First-principles data

crystal	space group	theory	result
orthorhombic VRhAu intermetallic	Cmcm	r²SCAN	CIE L* 83; redness (a*) 1; colour coordinate b* 0.00; C* (CIELAB color) 1
monoclinic Rh2Pt8Zn intermetallic	C2/m	r²SCAN	net spin moment 0.15 Bohr magnetons per atom
monoclinic C2H8Cl2CuN4	C2/c	r2SCAN+rVV10 shifted to the HSE06 gap	RI (long-wavelength limit) 1.76; high-frequency relative permittivity 3.08; refractive index at 589 nm 1.82; optical anisotropy Δn in the long-wavelength limit 0.277; birefringence Δn at 589 nm 0.341; Abbe number (νd) 12
rhombohedral BaNiCuZn intermetallic	R3m	r²SCAN	interband ε2 at 0.5 eV 86; interband ε2 at 0.75 eV 33; interband ε2 at 1 eV 20; interband ε2 at 1.25 eV 14; interband ε2 at 1.5 eV 17; interband ε2 at 2 eV 13
Remeika phase La3Co4Sn13	-	r²SCAN	modulus of the cobalt nuclear quadrupole coupling e²Qq/h 24.6 MHz; highest Co NQR frequency 5.27 MHz
tetragonal Sr3CaMn2O5S2	I-4m2	HSE	theoretical direct band gap 2.90 eV
orthorhombic NiPd3Ga2 intermetallic	Ibam	r²SCAN	mean atoms-in-molecules (AIM) basin volume for Ni 11.9 Å^3; mean atoms-in-molecules (AIM) basin volume for Pd 16.8 Å^3; mean atoms-in-molecules (AIM) basin volume for Ga 11.8 Å^3
rhombohedral La2Ni15Cu2 intermetallic	R-3m	r²SCAN	average partial charge on lanthanum by Bader partitioning 1.49 e; average partial charge on nickel by Bader partitioning -0.20 e; average partial charge on copper by Bader partitioning 0.05 e